DFT results

compound; system; functional; remark; total energy relative to the ferroelectric orthorhombic (Pca2_1) film [meV per formula unit]
polar orthorhombic (Pca21) HfO2; clamped to the polar phase's (111) plane at +1% biaxial strain, in its own lowest orientation; DFT (PBEsol); not checked against measurements; 0.0